We ran AM05 on a neutral Ag monovacancy (site 3 of 3) in BiAg3Au4 in Pmma, orthorhombic (32-site supercell, all Δμ = 0 relative to the elemental phases) (remark: doubtful: it includes the strain energy of another functional's geometry) and found that its defect formation enthalpy ΔHf is 1.0 eV.
We ran GGA-PBEsol on a neutral Si-on-Au antisite in AuCu4Si in C2/m (24-atom cell, from the pure elements) and found that its defect formation enthalpy ΔHf is -0.1 eV.
When a neutral Co monovacancy (next to 6 Co) in AgCo7Ta4 in R-3m, rhombohedral (36-site supercell, all Δμ = 0 relative to the elemental phases) is calculated with BEEF-vdW (remark: doubtful: it includes the strain energy of another functional's geometry), the defect formation enthalpy ΔHf is 2.2 eV.
We ran GGA-PBEsol on a neutral Sn vacancy in SnSi3 in C2/m (32-atom cell, Si-rich) and found that its defect formation enthalpy ΔHf is 1.2 eV.
When a neutral Mo monovacancy in MoW6Nb in P4/mmm, tetragonal (32-site supercell, all Δμ = 0 relative to the elemental phases) is calculated with PET-OMat-S (machine-learned potential), the defect formation enthalpy ΔHf is 3.7 eV.
When a neutral As vacancy (site 1 of 3) in In3Ga3N2As4 in Cm (36-atom cell, from the pure elements) is calculated with r²SCAN, the defect formation enthalpy ΔHf is 2.4 eV.
We ran LDA on a neutral Al-on-Ga antisite in GaAl3N2As2 in Pm (32-atom cell, from the pure elements) (remark: doubtful: it includes the strain energy of another functional's geometry) and found that its defect formation enthalpy ΔHf is -1.0 eV.
We ran rev-vdW-DF2 on a neutral Cu vacancy (next to 10 Au and 2 Cu) in Au5Cu3 in Cmmm (32-atom cell, Au-rich) (remark: doubtful: it includes the strain energy of another functional's geometry) and found that its defect formation enthalpy ΔHf is 0.4 eV.
When a neutral Sn monovacancy (next to 6 Ag, 2 In and 4 Sn) in Sn2InAg7Au2 in Amm2, orthorhombic (36-site supercell, all Δμ = 0 relative to the elemental phases) is calculated with HSE06 (remark: doubtful: it includes the strain energy of another functional's geometry), the defect formation enthalpy ΔHf is -1.0 eV.
When a neutral Ga vacancy (site 3 of 4) in YCu4Ga8 in C2/m (26-atom cell, from the pure elements) is calculated with MACE-MPA-0 (machine-learned potential), the defect formation enthalpy ΔHf is 0.2 eV.
We ran HSE06 on a neutral N monovacancy (next to 6 In) in ordered Sc0.5In0.5N in Pmmm, orthorhombic (24-site supercell, all Δμ = 0 relative to the elemental phases) (remark: doubtful: it includes the strain energy of another functional's geometry) and found that its defect formation enthalpy ΔHf is 2.1 eV.
When a neutral W monovacancy in WNb4C2N3 in P-6m2, hexagonal (40-site supercell, all Δμ = 0 relative to the elemental phases) is calculated with HSE06 (remark: doubtful: it includes the strain energy of another functional's geometry), the defect formation enthalpy ΔHf is 4.1 eV.
When neutral Zr on the Rh site in RhMoZr2 in Fm-3m, cubic (32-site supercell, all Δμ = 0 relative to the elemental phases) is calculated with r²SCAN, the defect formation enthalpy ΔHf is 2.0 eV.
We ran HSE06 on a neutral Ti vacancy in TiV2Ru in F-43m (32-atom cell, from the pure elements) (remark: doubtful: it includes the strain energy of another functional's geometry) and found that its defect formation enthalpy ΔHf is 3.0 eV.
When a neutral Te-on-Se antisite (site 2 of 3) in Ge8SSe3Te4 in Pm (32-atom cell, from the pure elements) is calculated with MACE-MPA-0 (machine-learned potential) (remark: doubtful: it includes the strain energy of another functional's geometry), the defect formation enthalpy ΔHf is 0.3 eV.
We ran r²SCAN on a neutral Zn monovacancy (site 1 of 2) in Zn2HgMg2Se5 in Cm, monoclinic (30-site supercell, all Δμ = 0 relative to the elemental phases) and found that its defect formation enthalpy ΔHf is 3.8 eV.